Bi2InAg in Immm was studied in MACE-MPA-0 (machine-learned potential) (remark: doubtful: it relaxed to a cell whose proportions differ from the given one's by over 8%), where its enthalpy of formation equals 0.09 eV atom⁻¹. Al3GaInAs5 in R3m (+1.5% isotropic strain within the (0001) plane) was studied in HSEsol, where its calculated minimum direct band gap equals 0.939 eV.